r²SCAN gives the Fe-Co-Ni compound FeCo₂Ni (P4/mmm, No. 123) a shortest Co–Co distance of 2.46 Å and a NN Fe–Ni separation of 2.46 Å.
r²SCAN predicts that the La-Rh-Ga-Sn compound La₂RhGa₄Sn₂ (I4/mmm, No. 139) has a NN Rh–Ga separation of 2.54 Å, a NN Rh–Sn separation of 2.66 Å and a NN La–Ga separation of 3.28 Å.
r²SCAN gives anti-Th3P4-type Yb₄As₃ a NN Yb–As separation of 2.89 Å.
r²SCAN gives the Y-Pt-Au compound Y₈PtAu₂ (C2/m, No. 12) a NN Y–Au separation of 2.85 Å and a NN Y–Pt separation of 2.94 Å.
r²SCAN gives the cadmium plutonium fluoride CdPuF₅ (C2/c, No. 15) a NN Cd–F separation of 2.17 Å and a NN Pu–F separation of 2.23 Å.
r²SCAN+U+rVV10 predicts that FeF₂·2H₂O (C2/m, No. 12) has a NN O–H separation of 0.98 Å, a NN H–F separation of 1.72 Å and a NN Fe–F separation of 2.06 Å.
r²SCAN predicts that the Ba-Pt-Ga compound Ba₃Pt₄Ga₂ (C2/m, No. 12) has a NN Pt–Ga separation of 2.47 Å and a NN Ba–Pt separation of 3.15 Å.
r²SCAN predicts that K₂Ga₂Sb₂O₇ (P-3m1, No. 164) has a NN Ga–O separation of 1.79 Å, a NN Sb–O separation of 1.95 Å and a NN K–O separation of 2.89 Å.
r²SCAN+rVV10 predicts that the barium magnesium uranium sulfide Ba₂MgUS₆ (P2₁/c, No. 14) has a NN U–S separation of 2.53 Å, a NN Mg–S separation of 2.56 Å and a NN Ba–S separation of 3.17 Å.
r²SCAN predicts that IrHgIn3 (Pm-3m) has a NN Ir–In separation of 2.58 Å and a NN Hg–In separation of 3.65 Å.
r²SCAN gives Nb2PdAl (P4/mmm) a shortest Nb–Nb distance of 2.69 Å and a NN Pd–Al separation of 2.69 Å.
r²SCAN predicts that the Mo-Cr-Mn compound MoCrMn₄ (F-43m, No. 216) has a shortest Mn–Mn distance of 2.44 Å, a NN Cr–Mn separation of 2.87 Å and a NN Mo–Mn separation of 2.87 Å.